Cd5S2SeTe2 (I-4m2, no. 119) | DFT (PBE) | direction-averaged hole mass m_h (harmonic mean): 0.162 m_0 | shear modulus (VRH average): 14.96 GPa | E_Hill: 40.29 GPa | elastic constant C11: 69.65 GPa | elastic constant C12: 25.64 GPa
Bi2Sb (C2/m, no. 12), +1% [001] uniaxial strain | DFT (PBEsol) | mean atomic volume: 33.0 Å3/atom
InBiSb4Te9, two-dimensional crystal, biaxial in-plane strain ε = +1.6% | DFT (PBEsol) | calculated band gap: 0.46 eV
LaCuSTe (P21/c), +0.75% biaxial strain in the (010) plane | CHGNet 0.3.0 (machine-learned potential) | total energy per atom referenced to zero strain: 0.449 meV per atom | mean biaxial stress (tension positive): 0.393 GPa
AlGaNAs (P3m1, no. 156) | PET-OMat-S (machine-learned potential) | E_form: -0.26 eV per atom
NbTaO5 (Pm, no. 6), -1% [100] uniaxial strain | DFT (PBEsol) | total energy per atom referenced to zero strain: 1.105 meV per atom | stress along the uniaxial loading direction (positive for tension): -2.401 GPa
LaScO3 (R32, no. 155) | DFT (LDA) (remark: doubtful: it includes the strain energy of another functional's geometry) | E_form: -3.72 eV per atom
Ni3PdGe4 (Pm, no. 6), -3% [100] uniaxial strain | SevenNet-0 (machine-learned potential) | mean atomic volume: 14.3 Å3/atom